Simulation summary

formula, symmetry, system, method, remark, result
reaction MoH2Cp2* → MoH2(cyclo[CCHCHCHCH])(Cp)* + H* on Mo(321) precovered with 10.8 NH per nm², -, 1.67 nm² cell, harmonic transition-state theory on r²SCAN+rVV10//rev-vdW-DF2, "the same calculation in rev-vdW-DF2 missed its lab check on clean surfaces' barriers; a pose with a barely broken bond is lower; an adsorbed state may be short-lived; may be too fast, as any rise to the separated fragments isn't counted", log10 of the forward rate constant in s⁻¹ (200 °C) 7.6; log10 of the forward rate constant in s⁻¹ (300 °C) 8.3; log10 of the forward rate constant in s⁻¹ (400 °C) 8.8
P63mc GaN containing 1.2×10²¹ cm⁻³ of Y_Ga substitutional defects (2.78% of Ga sites), -, "periodic array of neutral dopants, at the undoped r2SCAN lattice, no spin-orbit coupling", r2SCAN meta-GGA, the same calculation in HSE06 missed its lab check, calculated change in the band gap on doping (between the host-like band edges) 0.088 eV
GaP, "F-43m, no. 216", "Li_i at the 90° Ga-core Shockley partial, Burgers vector 1/6⟨112⟩, line along ⟨110⟩, glide plane (111), core structure: glide set, with the double-period reconstruction, one defect per 15.4 Å of line", HSE06 on r²SCAN geometries, "the same calculation in r2SCAN missed its lab check in Si; includes the potential of a charged line, which depends on the cell", "binding energy to the dislocation (positive if they attract, charge +1) 0.68 eV"
amorphous In-Ga-Zn oxide (In:Ga:Zn = 3:1:2), -, "O atom (of a hydroxyl; neighbours Ga at 1.92 Å (which has 4 O), In at 2.24 Å (5 O), In at 2.27 Å (6 O); H at 1.041 Å; 1.04 Å from the defect) at interstitial H (charge -1; as a hydroxyl; nearest metals Ga at 2.3 Å, Zn at 2.5 Å, In at 2.6 Å, In at 2.8 Å and Zn at 2.8 Å)", LAK on r²SCAN geometries, "such values missed their lab check; a learned potential made the glass; it may ionize in a larger cell; metals trap two of the electrons, and in HSE06 such forms are almost never as stable as charge +1", quadrupole coupling C_Q of ¹⁷O -3.32 MHz; field-gradient asymmetry η 0.72
PdSi, "Pnma, no. 62", "freestanding (010) thin film (t = 0.69 nm), 4 atomic layers, 300 K, current along [001]", r2SCAN meta-GGA, not checked against measurements, ballistic conductance per width 3.36 G₀/nm; ballistic conductance per cross-sectional area 0.377 ×10¹⁵ S/m²; ratio to the bulk's ballistic conductance per area 0.825; ratio to the bulk's conductivity (at the same constant relaxation time) 0.574
"indium zinc oxide (amorphous, 5 In per 1 Zn)", -, "O atom (bonded to 3 In and 1 Zn at 2.06 to 2.30 Å), defect-free, quenched sample 7", r²SCAN with semicore states, such values missed their lab check; a learned potential made the glass, quadrupole coupling C_Q of ¹⁷O -1.62 MHz
"indium gallium oxide (amorphous, 2 In per 1 Ga)", -, "O atom (neighbours Ga at 1.88 Å (which has 4 O), In at 2.13 Å (5 O), In at 2.23 Å (5 O), In at 2.53 Å (6 O); 1.82 Å from the defect) at an O vacancy (charge +2; the missing O was bonded to 1 In and 2 Ga; nearest metals Ga at 2.1 Å, Ga at 2.2 Å, In at 2.3 Å, Ga at 3.2 Å and In at 3.5 Å)", r²SCAN with half a core hole, such values missed their lab check; a learned potential made the glass, shift of the onset of the O K-edge absorption (relative to the same atom without the defect) 0.57 eV; shift of the centroid of the O K-edge absorption (relative to the same atom without the defect) -0.36 eV
SrTiO3–SrHfO3 perovskite superlattice with (001) orientation, -, "1 and 3 cation planes in turn, stress-free", DFT (PBEsol), not checked against measurements, energy relative to 0.25 perovskite SrTiO3 + 0.75 perovskite SrHfO3 40.0 meV per formula unit